Calculated properties

1. the gas-phase ligand exchange Hf(N(CH3)2)4 + SiH2I2 → Hf(N(CH3)2)3I + SiH2IN(CH3)2: PBE0-D3(BJ)//ωB97X-D3(BJ) (remark: not checked against measurements) activation enthalpy at 298 K (from separated reactants, singlet path) -27.3 kJ/mol
2. gas-phase protolysis MgCp2 + HCl → MgCpCl + CpH: r2SCAN-D4//ωB97X-D3(BJ) (remark: the same calculation in ωB97M-V missed its lab check on activation energies; a lower saddle may exist) activation enthalpy at 298 K (from separated reactants, singlet path) 10.3 kJ/mol
3. SiCl(CH₃)₃ + CH₃CH₂OH → Si(CH₃)₃(OCH₂CH₃) + HCl (gas-phase protonolysis): PW6B95-D3(BJ)//ωB97X-D3(BJ) (remark: the same calculation in ωB97M-V missed its lab check on activation energies) activation enthalpy at 298 K (from separated reactants, singlet path) 88.1 kJ/mol
4. the gas-phase protolysis Al(C2H5)2(NH2) + NH3 → Al(C2H5)(NH2)2 + C2H6: ωB97M-V//ωB97X-D3(BJ) (remark: this method missed its lab check on activation energies) activation enthalpy at 298 K (from separated reactants, singlet path) 33.2 kJ/mol
5. the gas-phase reaction Mo(N(CH3)2)4 + C6H5OH → Mo(OC6H5)(N(CH3)2)3 + HN(CH3)2, second reactant: a molecular model of a phenolic hydroxyl; surface modeled: an oxidised carbon mask, or a resist: PW6B95-D3(BJ)//ωB97X-D3(BJ) (remark: not checked against measurements) activation enthalpy at 298 K (from separated reactants, singlet path) -11.6 kJ/mol
6. the gas-phase ligand exchange Pt(CH3)2(CO)2 + SiH3N(CH3)2 → Pt(N(CH3)2)(CH3)(CO)2 + SiH3CH3: ωB97M-V//ωB97X-D3(BJ) (remark: not checked against measurements) activation enthalpy at 298 K (from separated reactants, singlet path) 180.8 kJ/mol
7. the gas-phase insertion SiH2I2 + SiHCl → SiH2ISiHClI: ωB97M-V//ωB97X-D3(BJ) (remark: this method missed its lab check on activation energies) activation enthalpy at 298 K (from separated reactants, singlet path) -8.7 kJ/mol
8. gas-phase abstraction Sc(Me-amd)3 + CH3 → Sc(CH3NC(CH2)NCH3)(Me-amd)2 + CH4, Me-amd: N,N'-dimethylacetamidinate: PW6B95-D3(BJ)//ωB97X-D3(BJ) (remark: the same calculation in ωB97M-V missed its lab check on activation energies) activation enthalpy at 298 K (from separated reactants, doublet path) 27.9 kJ/mol